Simulation summary

## intermetallic Rh5Ir2Pt [I4/mmm]
DFT (r2SCAN) results
nearest neighbours (Rh–Ir): 2.67 Å
nearest neighbours (Rh–Pt): 2.70 Å